Crystal & Symmetry & Case & Functional & Rigidity modulus [GPa] & Young's modulus [GPa] & experiment \\
\hline
Al2CS & R-3m & - & r²SCAN+rVV10 & 36 & 91 & - \\
thorium magnesium carbide ThMgC & P4/nmm & - & r²SCAN & 58 & 141 & - \\
MnC4N4H20Te2 & C2/c & - & r²SCAN+rVV10 & 5 & 14 & - \\
MgLi$_{2}$GeTe$_{4}$ & I$\bar{4}$ & - & r²SCAN & 11 & 29 & - \\
PdZnSeO$_{6}$ & P$\bar{3}$1c & - & r²SCAN+rVV10 & 74.8 & 195 & - \\
NbCoAs & Pnma & - & r²SCAN & 97 & 253 & - \\
intermetallic Ti$_{2}$NbTl & Cmcm & - & r²SCAN & 53 & 139 & - \\
titanium chromium carbide TiCrC$_{2}$ & P6$_{3}$/mmc & - & PBEsol & 200 & 494 & - \\
lanthanum ruthenium silicide LaRuSi$_{2}$ & P2$_{1}$/m & - & r²SCAN & 61 & 158 & - \\
Mg4PtCu & I422 & - & r²SCAN & 31 & 81 & - \\
C54 TiSi$_{2}$ & - & - & r²SCAN & 123 & 290 & shear modulus 115 GPa, Young's modulus 272 GPa (293 K) \\
intermetallic CaNi$_{3}$Zn$_{2}$ & Cmmm & - & r²SCAN & 57 & 146 & - \\
manganese cobalt aluminum boride Mn$_{2}$CoAl$_{2}$B$_{2}$ & Cmmm & - & r²SCAN & 137 & 313 & - \\
chromium titanium bromide CrTiBr$_{6}$ & P$\bar{3}$1c & - & r²SCAN+U+rVV10 & 10 & 26 & - \\
TiP & I41md & no spin & r²SCAN & 63.9 & 167 & - \\
V3W2 & P42/mnm & - & r²SCAN & 94 & 251 & - \\
zirconium titanium nitride ZrTiN & Pmmn & - & r²SCAN & 93 & 235 & - \\
LiYAsH & P4/nmm & - & r²SCAN+rVV10 & 36 & 89 & - \\
AlMg$_{2}$SbN$_{4}$ & Pmn2$_{1}$ & - & r²SCAN & 79 & 201 & - \\
RbKO$_{2}$H$_{2}$ & P2$_{1}$ & - & r²SCAN+rVV10 & 15 & 38 & - \\
Li$_{2}$S$_{2}$O$_{7}$ & Pnma & - & r²SCAN & 22 & 55 & - \\
YTa3N6 & Ia-3 & - & r²SCAN & 95 & 248 & - \\
Ti6PtIn & Pm-3 & - & r²SCAN & 63 & 164 & - \\
Cl3RbSr & R-3 & - & r²SCAN & 5 & 15 & - \\